Simulation summary

Task: estimate the PET-OMAD-S (machine-learned potential) result for SnGe5N8 [F-43m].
Answer: empirical-model Hv 21.66 GPa, longitudinal sound velocity vl (polycrystalline) 7.841 km s⁻¹, polycrystalline transverse sound velocity 4.625 km s⁻¹ and elastic Debye temperature θD 696.7 K

Task: estimate the LDA result for zinc-blende indium(III) antimonide [#216].
Answer: empirical-model Hv 3.334 GPa, longitudinal sound velocity vl (polycrystalline) 3.621 km s⁻¹, polycrystalline transverse sound velocity 1.935 km s⁻¹ and elastic Debye temperature θD 200.0 K
In experiments on InSb (F-43m), the Knoop hardness is 220 kgf/mm² (25 g load, orientation-dependent), the longitudinal speed of sound is 3.59 km/s (293 K), the transverse speed of sound is 1.91 km/s (293 K) and the Debye temperature is 208 K (zincblende, from elastic constants, referred to 0 K).

Task: estimate the GGA-PBEsol result for InGaAl4As4P2 [Cm].
Answer: empirical-model Hv 5.957 GPa, longitudinal sound velocity vl (polycrystalline) 5.628 km s⁻¹, polycrystalline transverse sound velocity 3.154 km s⁻¹ and elastic Debye temperature θD 368.4 K

Q: What does MACE-MPA-0 (machine-learned potential) give for ordered Ge0.875Si0.125 [#215]?
A: The empirical-model Hv is 6.528 GPa, the longitudinal sound velocity vl (polycrystalline) is 5.226 km s⁻¹, the polycrystalline transverse sound velocity is 2.981 km s⁻¹ and the elastic Debye temperature θD is 347.4 K.

Q: What does MACE-MPA-0 (machine-learned potential) give for As3B4N [#215]?
A: The empirical-model Hv is 13.09 GPa, the longitudinal sound velocity vl (polycrystalline) is 7.587 km s⁻¹, the polycrystalline transverse sound velocity is 4.227 km s⁻¹ and the elastic Debye temperature θD is 611.0 K.

Q: What does PET-OMAD-S (machine-learned potential) give for SnSi5N8 [F-43m]?
A: The empirical-model Hv is 28.43 GPa, the longitudinal sound velocity vl (polycrystalline) is 10.45 km s⁻¹, the polycrystalline transverse sound velocity is 6.234 km s⁻¹ and the elastic Debye temperature θD is 984.4 K.

Q: What does GGA-PBEsol give for aluminum antimonide [#205]?
A: The empirical-model Hv is 4.554 GPa, the longitudinal sound velocity vl (polycrystalline) is 4.498 km s⁻¹, the polycrystalline transverse sound velocity is 2.546 km s⁻¹ and the elastic Debye temperature θD is 282.6 K.
Measurements on AlSb (F-43m) find a Knoop hardness of 4 GPa, a longitudinal speed of sound of 4.85 km/s (298 K) and a transverse speed of sound of 2.84 km/s. Measurements on AlSb (zincblende, F-43m) find a Debye temperature of 295.4 K (from elastic constants, referred to 0 K).

Q: What does PET-OMat-S (machine-learned potential) give for cubic gallium antimonide?
A: The empirical-model Hv is 4.578 GPa, the longitudinal sound velocity vl (polycrystalline) is 4.032 km s⁻¹, the polycrystalline transverse sound velocity is 2.393 km s⁻¹ and the elastic Debye temperature θD is 253.8 K.
When it is measured, the microindentation hardness is 469 kgf/mm², the longitudinal speed of sound is 4.3 km/s, the transverse speed of sound is 2.52 km/s and the Debye temperature is 266 K.

Q: What does PET-OMat-S (machine-learned potential) give for indium(III) arsenide [#205]?
A: The empirical-model Hv is 3.689 GPa, the longitudinal sound velocity vl (polycrystalline) is 3.670 km s⁻¹, the polycrystalline transverse sound velocity is 2.045 km s⁻¹ and the elastic Debye temperature θD is 226.1 K.
Experimentally, InAs (F-43m) has a Knoop hardness of 3.8 GPa, a longitudinal speed of sound of 4.35 km/s and a transverse speed of sound of 2.35 km/s. Experimentally, InAs (sphalerite, F-43m) has a Debye temperature of 249 K.